Task: estimate the PBEsol+DMFT result for the point defect In$_\text{Ni}$ (site 2 of 2) in α-NiMoO$_4$ (1 in 4).
Answer: maximum dynamically screened moment of a d shell in the paramagnetic state 1.861 μB and max. instantaneous d moment 1.909 μB

Task: estimate the r²SCAN result for Zn$_3$CoF$_8$ (C2/m, #12).
Answer: mean nearest-neighbour (NN) distance of zinc for a coordination number of 6 2.036 angstrom

Task: estimate the TM result for Ba2Sr2Au2O (I4/mmm).
Answer: electronic DOS in a window of about ±0.4 eV centered on the Fermi energy 0.647 states/eV per atom

Q: What does r2SCAN+SOC give for the ZrCu$_3$(0001) surface (P6$_3$/mmc, #194) (8.4 Å film)?
A: The work function is 4.28 eV.